Computed values

Calculations on the (10-10) facet of hexagonal MoPt5 (P-62m) (thickness t = 8.3 Å) with r2SCAN+SOC yield a DOS near EF (about ±0.2 eV) of 1.061 states/eV per atom.

With r2SCAN, we obtain for the (100) surface of Zr2ZnAl (I4/mmm) (4.3 Å film) a DOS near EF (about ±0.2 eV) of 1.642 states/eV per atom.